Task: estimate the PBEsol+D3(BJ) result for lithium indate [I4_1/amd] (at 10 GPa).
Answer: mean electron mass 0.32 electron masses

Task: estimate the DFT-PBE result for zinc-blende cadmium(II) telluride (at 1 GPa).
Answer: mean electron mass 0.06 electron masses
Measurements on CdTe (zincblende, F-43m) at ambient pressure find an electron mass of 0.1 m_e (300 K).

Q: What does PBE+D3(BJ) give for SnPtS4 [C2/m]?
A: The mean electron mass is 0.41 electron masses.

Task: estimate the DFT-PBE result for KBiGe2P4 [I-4] (remark: doubtful: the gap is so narrow that the bands may be inverted).
Answer: mean electron mass 0.23 electron masses

Task: estimate the DFT-PBE result for GaAlP2 [R3m] (+3% biaxial strain in the (11-20) plane, other dimensions held).
Answer: mean electron mass 0.12 electron masses

Task: estimate the DFT (LDA) result for In2Ge4O11 [P-1].
Answer: mean electron mass 0.31 electron masses

Q: What does GLLB-SC give for InAlN2 [P3m1] (+2.25% uniaxial strain along [1-100])?
A: The mean electron mass is 0.19 electron masses.

Task: estimate the PBE+D3(BJ) result for W4Se7Te [P3m1] (+1.5% biaxial strain in the (0001) plane) (remark: doubtful).
Answer: mean electron mass 0.48 electron masses

Task: estimate the DFT-r2SCAN result for Hf2ZrSiO8 [I-4m2] (+1.5% biaxial strain in the (001) plane).
Answer: mean electron mass 0.65 electron masses

Task: estimate the DFT-PBE result for Pb2ZrSnO6 [I4/m].
Answer: mean electron mass 0.30 electron masses

Q: What does DFT-PBEsol give for Sc2InAlN4 [Pmmm] (-1.5% biaxial strain in the (001) plane)?
A: The mean electron mass is 0.26 electron masses.

Q: What does PW91 give for a sheet of Mo2SeS3 (-0.8% uniaxial strain along a shortest lattice vector)?
A: The mean electron mass is 0.58 electron masses.

Q: What does optB88-vdW give for Ge3SnTi2O9 [P4/mmm]?
A: The mean electron mass is 0.31 electron masses.

Task: estimate the DFT-r2SCAN result for Al2PSb [R3m] (at 8 GPa).
Answer: mean electron mass 0.32 electron masses

Q: What does optB88-vdW give for AuBiCl4 [C2/m]?
A: The mean electron mass is 0.72 electron masses.

Task: estimate the GLLB-SC result for wurtzite SnC [P63mc] (+1.5% biaxial strain in the (0001) plane).
Answer: mean electron mass 0.07 electron masses